Calculated properties

According to SCAN, LiTi2N3 (Cmcm) has a calculated band gap E_g of 0.15 eV.